crystal & space group & theory & result \\
\hline
EuCd2I6 & R-3m & r²SCAN+rVV10 shifted to the HSE06 gap & refractive index at long wavelengths 2.06; electronic permittivity 4.25; refractive index at 589 nm 2.16; birefringence at long wavelengths 0.057; birefringence at 589 nm 0.104; onset of direct absorption at 1 per μm 2.36 eV \\
Cu$_{2}$VO$_{7}$P & #8 & r²SCAN+U & largest spin moment within a sphere 0.73 μB; best other order less best altermagnet -4.2 meV per magnetic atom \\